Simulation summary

V_{Si}^0 (site 2 of 3) in AgNi3La2Si4 (#115) (relative to the pure elements, supercell of 30 atoms) was studied in SevenNet-l3i5 (machine-learned potential), where its defect formation energy equals 2.0 eV.